DFT results

PBEsol+SOC gives bcc Sb (at 1 GPa) a N(E) within ~0.2 eV of E_F of 0.597 states/eV per atom and a mean Fermi velocity ⟨v_F⟩ of 14.39 10⁵ m/s.
rev-vdW-DF2 predicts that TaRe2S3Se3 (space group Cm) has an average distance from the Re site to its 6 nearest neighbors of 2.478 Å.
DFT (r2SCAN) predicts that In4GaAsSb4 (space group Imm2) (-0.8% biaxial strain in the (001) plane) has a direction-averaged in-plane stress σ_ip (positive for tension) of -0.568 GPa.
OFR2 predicts that SrAu2GaAl (space group I-4m2) has a heat of formation of -0.6 eV per atom.
DFT (r2SCAN) gives La2Ir3CuZn4 (space group P-4m2) (on the lattice of La2Ir3CuAl4) a mean NN distance of 2.652 Å and a d_avg (Zn site to first-shell neighbours) of 2.524 Å.
DFT (PBEsol) gives Mn2Mo2Cr3Ru (space group Pmmm) (at 9 GPa) a lattice parameter a of 2.935 Å, a b of 4.068 Å, a lattice parameter c of 8.189 Å, a crystal density of 9.491 g/cc, a mean NN distance of 2.483 Å and a distance from manganese to the closest atom in its first coordination shell of 2.497 Å.
rVV10 predicts that face-centered cubic Rn has a volume per atom of 60 Å³ per atom.
optB88-vdW gives inverse Heusler Mn2CoSi a calculated energy band gap of 0.0 eV.
PET-OMAD-S (machine-learned potential) gives Ge5Si2C7 (space group R3m) (remark: doubtful: it includes the strain energy of another functional's geometry) a heat of formation of 0.5 eV per atom.
MACE-MPA-0 (machine-learned potential) predicts that Ir4Ni2Pd3 (space group Immm) has a volume per atom of 14 Å³ per atom.
DFT (PBEsol) predicts that PdPt5 (space group C2/m) (at 5 GPa) has a volume per atom of 15 Å³ per atom.
DFT (r2SCAN) predicts that MgHgBeS3 (space group P3m1) has an electron effective mass m* of 0.22 m₀.
DFT (r2SCAN) gives Nb3Fe8Zn (space group P3m1) (remark: not the ground state) a net spin moment of 1.1 μ_B/atom.
optB88-vdW gives CsNaBr2 (space group P4/nmm) (-1.5% biaxial strain in the (001) plane) a hole effective mass (harmonic mean over directions) of 1.248 m₀.
DFT (PBEsol) predicts that Cu2ZnSnS4 (space group Ama2) has a N(E) within ~0.4 eV of E_F of 0.301 states/eV per atom.
DFT (r2SCAN) predicts that ZrIr2SiGe (space group I4mm) (-4.5% uniaxial strain along [001]) has an avg. transverse strain ε_T of 1.412 %.